DFT results

BaTiO3 (C2221), +2.4% biaxial strain in the (001) plane by DFT-PBEsol => electron effective mass 0.75 m_e; vs observed: unstrained BaTiO3 (P4mm): electron mass 6.5 m_e
ordered GaSe₀.₂₅S₀.₇₅, 2D slab, in-plane uniaxial ε = +0.8%, ⊥ shortest lattice translation by r²SCAN+D3(BJ) => electron effective mass 0.22 m_e
Ba1 O6 Pb1 Zr2 (P4/mmm), [110] axis strained uniaxially by +3% by DFT-PBEsol => electron effective mass 0.45 m_e
SiC (P3m1) by RPBE => electron effective mass 0.36 m_e; vs observed: SiC (α, P63mc): electron mass 0.6 m_e (averaged effective mass)
Li2 Nb1 O7 Sr1 Ta1 (Cmcm) by DFT-PBEsol => electron effective mass 0.41 m_e
ordered W₀.₂₅Mo₀.₇₅O₃ (Pm), [100] axis strained uniaxially by -1.5% by vdW-DF-cx => electron effective mass 0.76 m_e
As1 Nb1 O6 Sr1 (P312) by SCAN => electron effective mass 0.71 m_e
Al4 S1 Se1 Te2 (P3m1) by PBE+D3(BJ) => electron effective mass 0.46 m_e
O13 P2 Pb4 Sn2 (Imm2), constrained to the Pb₄Sn₂Sb₂O₁₃ lattice by optB88-vdW => electron effective mass 0.55 m_e
BaPbSn2O6 (P4/mmm), on the lattice of BaPbTi2O6 by MS2 => electron effective mass 0.31 m_e
Cd2ZnSeTe2 (P3m1), -0.75% biaxial strain in the (0001) plane by DFT-PBEsol => electron effective mass 0.05 m_e
KAlSiO4 (P31c), -3% biaxial strain in the (0001) plane, other dimensions held by DFT-PBEsol => electron effective mass 0.48 m_e
In2Ga3N5 (C2), -3% uniaxial strain along [010], other dimensions held by DFT (LDA) => electron effective mass 0.10 m_e
silicon dioxide (SiO₂) (P6₄22), (112̄0) in-plane biaxial strain of -1.2% by DFT-PBEsol => electron effective mass 0.53 m_e; vs observed: SiO2 (amorphous): electron mass 0.5 m_e (film, tunnelling effective mass, thermally grown thin oxide, Fowler-Nordheim tunnelling)
Sr2BiTaO6 (Pmm2), at 8 GPa by DFT-PBE (remark: doubtful) => electron effective mass 1.36 m_e
Hf1 O6 Sn1 Sr2 (P4/mmm) by GLLB-SC => electron effective mass 0.37 m_e
HfTi3O8 (C2/m), -0.75% uniaxial strain along [001] by GFN1-xTB (tight binding) (remark: doubtful) => electron effective mass 1.30 m_e
Na2BaMgPNO8 (P3), +3.6% uniaxial strain along [11-20], other dimensions held by DFT-PBE => electron effective mass 0.60 m_e
Bi1 K1 O6 Zr2 (C2/m), (010) in-plane biaxial strain of +0.75% by DFT-PBE => electron effective mass 1.29 m_e
Nb1 O6 Pb2 Sb1 (Amm2), (001) in-plane biaxial strain of +1.6% by DFT-PBE => electron effective mass 0.54 m_e
Nb1 O5 Ta1 (Pm), [001] axis strained by +3%, remaining dimensions unchanged by vdW-DF-cx (remark: doubtful) => electron effective mass 0.51 m_e
ordered WSe₁.₂₅Te₀.₇₅ (P3m1) by GLLB-SC => electron effective mass 0.50 m_e
Ba3SeTe2 (P-6m2) by DFT-PBEsol => electron effective mass 0.51 m_e
Al1 Ga2 N3 (P3m1), [112̄0] axis strained uniaxially by -1.2% by DFT (LDA) => electron effective mass 0.24 m_e